formula & method & result \\
\hline
fcc Co(110) grown on orthorhombic AlGaN$_2$(100) [wurtzite (11-20)], lattice match 2 & r²SCAN+rVV10 & shortest distance across the interface 1.96 Å; interface dipole potential -0.0436 eV \\
Fm-3m Co(111) on I-42d CuBS2(103) & r²SCAN+rVV10 & shortest distance across the interface 2.17 Å; interface dipole potential 0.558 eV \\
orthorhombic ZnSb(100) grown on cubic GaAs(100) & r²SCAN+rVV10 & shortest distance across the interface 2.39 Å; interface dipole potential -0.408 eV \\
bcc Ta(110) grown on cubic InP(110) & r²SCAN+rVV10 & shortest distance across the interface 2.41 Å; interface dipole potential 0.332 eV \\
tetragonal Nb$_5$Se$_4$(110) grown on orthorhombic Al$_2$TiO$_5$(011) & r²SCAN+rVV10 & shortest distance across the interface 2.24 Å; interface dipole potential 0.00484 eV \\
fcc Al(100) grown on rhombohedral In$_6$WO$_{12}$(11$\bar{2}$0), lattice match 2 & r²SCAN+rVV10 & shortest distance across the interface 1.75 Å; interface dipole potential 1.10 eV \\
hexagonal Hf$_2$S(0001) grown on trigonal CaI$_2$(0001) & r²SCAN+rVV10 & shortest distance across the interface 3.23 Å; interface dipole potential 1.34 eV \\
Fddd BaAu2P4(001) on Cmc21 Ca3Ti2O7(100), fit 2 & r²SCAN+rVV10 & shortest distance across the interface 1.60 Å \\
AlB2-type YSi$_2$(11$\bar{2}$0) grown on trigonal BiPO$_4$(0001) & r²SCAN+rVV10 & shortest distance across the interface 1.74 Å; interface dipole potential -0.790 eV \\
hexagonal Mg(0001) grown on rhombohedral NaScO$_2$(0001) & r²SCAN+rVV10 & shortest distance across the interface 3.53 Å; interface dipole potential 1.83 eV \\
L12 HfIr$_3$(100) grown on cubic C(100) & r²SCAN+rVV10 & shortest distance across the interface 2.11 Å \\
fcc Al(100) grown on tetragonal Cu$_2$CdSnS$_4$(001) & r²SCAN+rVV10 & shortest distance across the interface 2.50 Å; interface dipole potential -0.139 eV \\
P63/mmc Hf(0001) on R3m MoS2(0001) & r²SCAN+rVV10 & shortest distance across the interface 2.53 Å; interface dipole potential -0.344 eV \\
bcc Nb(110) grown on perovskite LaLuO$_3$(100) & r²SCAN+rVV10 & shortest distance across the interface 2.17 Å; interface dipole potential 2.60 eV \\
I-4 Ni3P(110) on Pa-3 PtAs2(100) & r²SCAN+rVV10 & shortest distance across the interface 2.22 Å; interface dipole potential -0.315 eV \\
monoclinic HfTe$_3$(10$\bar{1}$) grown on chalcopyrite AgAlTe$_2$(101) & r²SCAN+rVV10 & shortest distance across the interface 2.81 Å; interface dipole potential -0.316 eV \\